Computed values

According to RPBE, S at the asymmetric 82° grain boundary (-1 3 -2)/(-1 0 1) in C54 TiSi2 (lowest arrangement found, 4.97 solute atoms per nm², with a the shortest axis and c the longest) (remark: not checked against measurements; the solute changed the boundary's structure; counted from an added atom in the bulk, though it's lower there on a host's site; a lower structure may exist) has a segregation energy from an interstitial site in bulk TiSi2 (negative if bound) (mean per solute atom) of -2.53 eV.